{"formula": "(0001) hexagonal OsPd3Re4 surface", "sg": "P-6m2", "xc": "DFT (r2SCAN)", "surface energy [J/m²]": 1.46}
{"formula": "orthorhombic Ba4MgO5", "sg": "Cmc21", "xc": "DFT (r2SCAN)", "formation energy [eV per atom]": -2.73}
{"formula": "RbYCl4", "sg": "P-1", "xc": "r²SCAN0", "formation energy [eV per atom]": -2.58}
{"formula": "Ba2La2As3", "sg": "I213", "xc": "DFT (r2SCAN)", "density [g/cm³]": 5.91, "energy above competing phases [meV/atom]": 92, "cohesive energy [eV/atom]": 4.38, "states at Fermi level [per eV per atom]": 0.59}